At the optPBE-vdW level, Cd substituting for Pd in Y2Pd2In [P4/mbm] (1 in 12) shows a substitution energy E<sub>sub</sub> of 1.41 eV.
At the mBEEF level, Mn<sub>2</sub>Cl<sub>2</sub>BrI [Cm, no. 8] shows a maximum atom-resolved spin moment of 4.567 Bohr magnetons.
At the HSE06 hybrid DFT level, a (110)-oriented surface of chalcopyrite ZnSnN<sub>2</sub> [I-42d, no. 122] (5.0 Å thin film) shows a surface energy per unit area of 1.69 J/m^2.
According to r2SCAN meta-GGA, Fe substituting for Mn in LaMnSiN [P4/nmm] (1 in 8) has an electronic DOS in a window of about ±0.4 eV centered on the Fermi energy of 0.489 states/eV per atom, a degree of spin polarisation around E<sub>F</sub> of -27.19 %, a net spin magnetization integrated over the cell of 15.79 Bohr magnetons and a maximum atom-resolved spin moment of 2.491 Bohr magnetons.